{"formula": "AgO4I", "sg": "I-42m", "case": "-2% biaxial strain in the (001) plane", "xc": "vdW-DF", "energy relative to the unstrained cell [meV/atom]": 2.709, "mean in-plane stress, positive in tension [GPa]": -1.305}
{"formula": "monoclinic Al3PAsSb", "sg": "#8", "xc": "MACE-MPA-0 (machine-learned potential)", "remark": "without LO-TO splitting", "top optical phonon [cm-1]": 391}
{"formula": "monoclinic ordered W0.5Mo0.5Se1.75Te0.25", "sg": "#6", "xc": "DFT-HSE06", "calculated band gap [eV]": 1.18}
{"formula": "trigonal Ge3SSeTe", "sg": "#156", "case": "-0.75% biaxial strain in the (11-20) plane", "xc": "DFT (LDA)", "volume [Å³/atom]": 21.8}
{"formula": "cubic BaSrTiPbO6", "sg": "#216", "xc": "MACE-MPA-0 (machine-learned potential)", "bulk modulus [GPa]": 135}
{"formula": "tetragonal KLiMnS2", "sg": "#119", "xc": "PW91", "remark": "not the ground state; doubtful: it includes the strain energy of another functional's geometry", "energy of formation [eV/atom]": -1.17}
{"formula": "CsCl-type RbBr", "sg": "Pm-3m", "case": "on the lattice of CsBr", "xc": "PBE+D3(BJ)", "static permittivity": 13.9, "measured": "unstrained RbBr (Fm-3m): static permittivity = 4.7 (bulk)"}
{"formula": "hexagonal WC", "sg": "#187", "case": "at 12 GPa", "xc": "DFT-PBE", "lattice constant a [Å]": 2.891, "lattice constant c [Å]": 2.825, "density [g/cm³]": 15.90, "mean distance to the nearest neighbour [Å]": 2.187, "shortest distance from C to its first shell of neighbours [Å]": 2.187, "longest distance from C to its first shell of neighbours [Å]": 2.187, "measured": "WC (P-6m2) at ambient pressure: density = 15.8 g/cm³ (297 K, approximate); WC (hexagonal, P-6m2) at ambient pressure: a = 2.91, c = 2.84 Å"}